Within r2SCAN, a (001) slab of BaO7Sn2Sr2 (space group P42/mnm) is found to have a surface energy of 0.83 J/m2.